Relaxed structures from a DFT study of a free-standing (110) film of 4 cation layers cut from rutile (P42/mnm) GeO2; 2×1 cell, with 2 HF taken up on each face per 36 Å² cell

They can include metastable forms, forms that only their symmetry keeps from distorting, and reference structures, such as a clean host or a free molecule. Many lattices were held, and may come from another functional. Learned potentials proposed many of the starting structures, and made any amorphous part.

A film (4 F, 16 Ge, 4 H and 32 O atoms), relaxed in r2SCAN+rVV10:
56
Lattice="5.7493 0 0 0 6.2284 0 0 0 26.9" pbc="T T F"
F 2.87 5.799 6.994
F 5.744 5.799 6.994
H 2.869 4.01 7.081
H 5.744 4.01 7.081
O 2.87 3.134 7.539
O 5.744 3.134 7.539
O 1.433 1.148 8.645
O 4.308 1.148 8.645
Ge 2.871 6.143 8.745
Ge 5.745 6.143 8.745
Ge 1.433 3.039 8.819
Ge 4.307 3.039 8.819
O 1.433 4.926 8.935
O 4.308 4.926 8.935
O 2.87 2.958 10.005
O 5.745 2.958 10.005
O 2.871 0.042 10.667
O 5.745 0.042 10.667
O 1.433 4.303 11.843
O 4.308 4.303 11.843
Ge 2.871 3.091 11.919
Ge 5.745 3.091 11.919
Ge 1.434 6.213 11.872
Ge 4.308 6.213 11.872
O 1.433 1.887 11.96
O 4.308 1.887 11.96
O 2.871 6.172 13.087
O 5.745 6.172 13.087
O 2.871 3.168 13.813
O 5.745 3.168 13.813
O 1.433 1.224 14.94
O 4.308 1.224 14.94
Ge 2.871 0.02 14.982
Ge 5.745 0.02 14.982
Ge 1.433 3.126 15.028
Ge 4.308 3.126 15.028
O 1.433 5.037 15.057
O 4.308 5.037 15.057
O 2.871 3.069 16.233
O 5.745 3.069 16.233
O 2.87 0.154 16.895
O 5.745 0.154 16.895
O 1.433 4.415 17.965
O 4.308 4.415 17.965
Ge 1.433 0.073 18.082
Ge 4.307 0.073 18.082
Ge 2.871 3.197 18.155
Ge 5.745 3.197 18.155
O 1.433 1.964 18.255
O 4.308 1.964 18.255
O 2.87 6.206 19.361
O 5.745 6.206 19.361
H 2.87 5.33 19.82
H 5.744 5.33 19.82
F 2.87 3.541 19.906
F 5.745 3.541 19.906

A film (4 F, 16 Ge, 4 H and 32 O atoms), relaxed in r2SCAN+rVV10:
56
Lattice="5.7493 0 0 0 6.2284 0 0 0 26.9" pbc="T T F"
F 0.002 5.837 6.983
F 2.877 5.837 6.983
H 0.003 4.038 7.067
H 2.877 4.038 7.067
O 0.002 3.163 7.527
O 2.877 3.163 7.527
O 1.44 1.178 8.64
O 4.314 1.178 8.64
Ge 0.002 6.173 8.734
Ge 2.877 6.173 8.734
Ge 1.44 3.07 8.807
Ge 4.314 3.07 8.807
O 1.44 4.955 8.918
O 4.314 4.955 8.918
O 0.002 2.992 9.993
O 2.877 2.991 9.993
O 0.002 0.055 10.656
O 2.877 0.055 10.656
O 1.44 4.319 11.847
O 4.314 4.319 11.847
Ge 1.44 0.001 11.861
Ge 4.314 0.001 11.861
O 1.44 1.903 11.934
O 4.315 1.903 11.934
Ge 0.003 3.105 11.908
Ge 2.877 3.105 11.908
O 0.003 6.202 13.076
O 2.877 6.205 13.076
O 0.003 3.144 13.803
O 2.877 3.143 13.803
Ge 0.003 0.006 14.97
Ge 2.877 0.01 14.97
O 1.438 1.219 14.976
O 4.317 1.219 14.976
Ge 1.44 3.125 15.021
Ge 4.314 3.125 15.021
O 1.442 5.031 15.005
O 4.312 5.031 15.005
O 0.003 3.129 16.226
O 2.877 3.104 16.227
O 0.003 0.014 16.882
O 2.878 0.035 16.883
Ge 1.44 0.017 18.064
Ge 4.315 0.017 18.064
O 1.414 1.899 18.109
O 4.341 1.899 18.109
O 1.466 4.363 18.09
O 4.289 4.363 18.091
Ge 0.003 3.138 18.156
Ge 2.878 3.124 18.157
O 2.878 0.052 19.356
O 0.003 6.199 19.356
H 2.878 0.888 19.869
F 2.878 2.965 19.917
F 0.004 3.327 19.915
H 0.004 5.356 19.859

A film (4 F, 16 Ge, 4 H and 32 O atoms), relaxed in r2SCAN+rVV10:
56
Lattice="5.7493 0 0 0 6.2284 0 0 0 27" pbc="T T F"
F 2.87 0.18 7.02
F 5.745 6.048 7.02
H 2.869 2.23 7.076
H 5.744 3.985 7.073
O 2.87 3.069 7.583
O 5.745 3.148 7.583
Ge 2.871 0.003 8.78
O 1.408 1.228 8.84
O 4.334 1.228 8.839
O 1.459 4.993 8.836
O 4.282 4.993 8.836
Ge 5.745 6.219 8.779
Ge 1.434 3.11 8.875
Ge 4.308 3.11 8.875
O 2.871 3.101 10.058
O 5.745 3.122 10.057
O 2.871 0.008 10.711
O 5.746 6.212 10.711
O 1.431 1.903 11.949
O 4.311 1.903 11.949
O 4.306 4.32 11.95
Ge 1.434 6.226 11.916
Ge 4.309 6.226 11.916
Ge 2.871 3.11 11.972
Ge 5.746 3.113 11.972
O 1.436 4.32 11.95
O 2.871 -0.001 13.134
O 5.746 6.224 13.134
O 2.871 3.11 13.866
O 5.746 3.114 13.866
Ge 2.871 0.001 15.027
O 1.436 5.019 15.05
O 4.306 5.019 15.05
Ge 5.746 6.225 15.028
O 1.431 1.207 15.051
O 4.311 1.207 15.051
Ge 1.434 3.113 15.084
Ge 4.309 3.113 15.084
O 2.871 3.102 16.289
O 5.746 3.127 16.289
O 2.871 0.008 16.942
O 5.745 6.216 16.943
Ge 1.434 6.228 18.125
Ge 4.308 6.228 18.125
O 1.407 1.881 18.16
O 4.334 1.881 18.16
Ge 2.871 3.107 18.22
Ge 5.745 3.119 18.221
O 1.459 4.345 18.164
O 4.282 4.345 18.165
O 2.87 0.04 19.417
O 5.745 6.19 19.417
H 2.87 0.88 19.924
H 5.744 5.353 19.927
F 2.87 2.928 19.98
F 5.745 3.289 19.98

A film (4 F, 16 Ge, 4 H and 32 O atoms), relaxed in r2SCAN+rVV10:
56
Lattice="5.7493 0 0 0 6.2284 0 0 0 26.9" pbc="T T F"
F 2.871 0.371 6.99
F 5.746 0.371 6.99
H 2.871 2.177 7.076
H 5.746 2.177 7.076
O 2.871 3.052 7.536
O 5.746 3.052 7.536
Ge 2.872 0.04 8.742
Ge 5.747 0.04 8.742
O 1.434 5.034 8.654
O 4.309 5.034 8.654
Ge 1.434 3.143 8.817
Ge 4.309 3.143 8.817
O 1.434 1.258 8.924
O 4.309 1.258 8.924
O 2.871 3.216 10.003
O 5.746 3.216 10.003
O 2.871 6.167 10.666
O 5.746 6.167 10.666
O 1.434 1.896 11.87
O 4.308 1.896 11.87
Ge 2.871 3.113 11.918
Ge 5.746 3.113 11.919
O 1.434 4.312 11.932
O 4.309 4.312 11.932
Ge 1.434 6.214 11.871
Ge 4.309 6.214 11.871
O 2.871 6.221 13.087
O 5.746 6.221 13.087
O 2.871 3.108 13.814
O 5.745 3.108 13.814
O 1.433 1.199 14.968
O 4.308 1.199 14.968
Ge 1.433 3.1 15.029
Ge 4.308 3.1 15.029
O 1.433 5.011 15.03
O 4.308 5.011 15.03
Ge 2.871 6.228 14.982
Ge 5.745 6.228 14.982
O 2.87 3.053 16.235
O 5.745 3.053 16.235
O 2.87 0.103 16.897
O 5.745 0.103 16.897
O 1.433 4.374 17.976
O 4.308 4.374 17.976
Ge 1.433 0.03 18.083
Ge 4.307 0.03 18.083
O 1.433 1.922 18.247
O 4.307 1.922 18.247
Ge 2.87 3.156 18.158
Ge 5.745 3.156 18.158
O 2.87 6.167 19.364
O 5.744 6.167 19.364
H 2.87 5.293 19.825
H 5.744 5.293 19.825
F 2.87 3.488 19.91
F 5.745 3.488 19.91
